Calculations on IrCo$_{3}$ in P$\bar{6}$m2, No. 187 (+2% isotropic strain within the (0001) plane) with DFT (PBEsol) yield an atomic volume of 11.9 A^3/atom.